r²SCAN with HSE06 band edges run on VTa9O25 (space group I-4, tetragonal), substitutional Tm on the Ta site (Tm_Ta), on the 8g position, fractional coordinates 0.12, 0.68, 1.0 finished: non-4f unpaired-electron count for net charge +1 = 1, non-4f unpaired-electron count for net charge 0 = 0.00, non-4f unpaired-electron count for net charge -2 = 0.00